{"compound": "rhombohedral CoPdSn4", "space_group": "#166", "method": "DFT-r2SCAN", "remark": "metallic, and in good metals electrons carry most of the heat", "B/G": 2.70, "speed of longitudinal sound waves [km s⁻¹]": 4.13, "speed of sound (transverse waves) [km s⁻¹]": 2.06, "Debye velocity [km s⁻¹]": 2.31, "Debye temperature [K]": 249, "amorphous limit of the lattice thermal conductivity [W/m-K]": 0.60}
{"compound": "orthorhombic FeRh6Al5", "space_group": "#65", "method": "DFT-r2SCAN", "remark": "metallic, and in good metals electrons carry most of the heat", "B/G": 1.92, "speed of longitudinal sound waves [km s⁻¹]": 6.57, "speed of sound (transverse waves) [km s⁻¹]": 3.65, "Debye velocity [km s⁻¹]": 4.06, "Debye temperature [K]": 511, "amorphous limit of the lattice thermal conductivity [W/m-K]": 1.4}